DFT results

Compound & Symmetry & Case & Theory & Remark & Calculated band gap E$_g$ [eV] \\
\hline
SiGeS$_3$Se & P1 & - & rVV10 & doubtful: it relaxed to a cell whose proportions differ from the given one's by over 8% & 1.57 \\
ZrMoSe$_3$Te & P3m1 & +1% biaxial strain parallel to (0001), zero out-of-plane strain & HSE03 & - & 0.00 \\